Calculated properties

Formula; Symmetry; Case; Theory; Remark; Result
m-HfO2; -; Ta_Hf-C_O associate, charge 0, spin 1/2, on the O site with 4 Hf at a mean 2.20 Å, about C1 symmetry, nucleus: Hf with 6 O at 2.03 to 2.29 Å and 1 C at 2.25 Å, 2.25 Å from the atom with the most spin; HSE; "hardly checked against measurements for such a metal; this charge is never the stable one; the isotropic part lacks core polarization"; "¹⁷⁷Hf principal hyperfine coupling constant (smallest in magnitude) 27.3 MHz; intermediate-magnitude principal value of the ¹⁷⁷Hf hyperfine tensor 29.3 MHz; ¹⁷⁷Hf principal hyperfine coupling constant (largest in magnitude) 43.0 MHz"
clean TiC(100) surface; -; ordered monolayer of the carboxylic acid C9H18O2 (R-COOH → RCOO* + ½ H2, R = octyl); r²SCAN+rVV10 on rev-vdW-DF2 geometries; this kind of calculation missed its lab check; most stable coverage by energy per molecule (among 3.57, 4.29 and 5.36) 3.57 molecules/nm²
a-Ga-Zn-O (cation ratio Ga:Zn = 1:5); -; Zn atom (bonded to 4 O at 1.96 to 2.01 Å), no defects, quench #6; r²SCAN with semicore states; "such values missed their lab check; a learned potential made the glass; the sign means little, as η is near 1"; ⁶⁷Zn quadrupole coupling C_Q (eQV_zz/h) 11.4 MHz
amorphous multicomponent oxide with In, Ga and Zn cations in a mole ratio of 3:1:2; -; "O atom (neighbours Ga at 1.83 Å (which has 4 O), In at 2.11 Å (5 O), Zn at 2.18 Å (4 O), In at 2.33 Å (6 O); 1.65 Å from the defect) at an O vacancy (charge +2; the missing O was bonded to 1 In, 2 Ga and 1 Zn; nearest metals Zn at 2.2 Å, Ga at 2.3 Å, Ga at 2.4 Å, In at 2.5 Å and Zn at 3.4 Å), broadening of 1 eV, energy axis shifted so the ZnO peak matches experiment"; r²SCAN with a full core hole; "such values missed their lab check; a learned potential made the glass"; "oxygen K-edge photoabsorption onset (defined by σ reaching 0.25 Mb) 532.20 eV; E_centroid (O K-edge XAS, 528–548 eV) 538.38 eV; location of the 1st of 3 maxima in the O K-edge absorption cross-section 534.7 eV; O K-edge absorption peak energy (2nd of 3 peaks) 537.0 eV; energy of the 3rd of 3 absorption maxima at the oxygen K edge 543.7 eV"
aqueous [Ta(C3H4O3)(OH)4]⁻; -; "distorted octahedral, singlet, ligand bound by 1 alcohol O and 1 carboxyl O; ligand, in any protonation state: L-lactate"; ωB97M-V/SMD//B3LYP-D4 with no outer waters; -; "ε_HOMO -9.790 eV; energy of the lowest unoccupied molecular orbital (which may be diffuse) 0.849 eV; implicit-solvent free energy of solvation -286.5 kJ/mol; electric dipole moment with respect to the center of mass 6.97 D"
aqueous [Pb(C4H3O6)(H2O)]⁻; -; "distorted seesaw, singlet, ligand bound by 1 alcohol O, 1 alcohol OH and 1 carboxyl O, protonated at coordinated alcohol O; ligand, in any protonation state: L-tartrate"; ωB97M-V/SMD//B3LYP-D4 with no outer waters; -; "Wiberg bond index (WBI) of the Pb–O(alcohol) bond to the ligand 0.52; WBI of the Pb–O bond to the ligand's carboxyl group 0.28; Pb–ligand alcohol OH Wiberg bond index 0.21; WBI(Pb–OH₂) 0.18"
amorphous InGaZnO4 with 6.9 OH groups/nm²; -; "N atom (in C10H31N5Ta; bonded to 2 C and Ta, and to Ga of the surface) of reacted Ta(NMe2)5 (turned into C10H31N5Ta (with H from the slab, on Ga and O)), adsorbed at a surface density of 0.86 × 10¹⁴ per cm²"; PBEsol ΔSCF on r²SCAN+rVV10 geometries; "not checked against measurements; one small patch, and a learned potential made the glass; the surface is metastable, as it has a lower form; other products may be lower"; ΔBE(N 1s) referenced to N with 2 C neighbors and one Ta neighbor in gaseous Ta(NMe2)5, 5-atom average 0.46 eV
4H-SiC; P6_3mc; Si_C-Sc_Si associate, 4H polytype, charge 0, spin 1/2, on the quasi-cubic site of C and the quasi-cubic site of Si, about C3v symmetry, nucleus: Si with 4 C at 1.88 to 1.96 Å, 6.77 Å from the atom with the most spin; DD-PBE0 on HSE06 geometries; -; net spin within the atom's Voronoi cell 0.006 electrons